perovskite TaKO$_{3}$ (uniaxially strained by -4.5% along [001]) was studied in LDA, where its theoretical energy band gap equals 2.02 eV. Measurements on TaKO3 (Pm-3m) find a band gap of 3.6 eV (n-type).
fluorite-type In$_{2}$Au (uniaxially strained by +2% along [110]) was studied in GGA-PBE, where its theoretical energy band gap equals 0.00 eV. Experiment gives unstrained In2Au (Fm-3m) a band gap of 0 eV (a metal, no gap).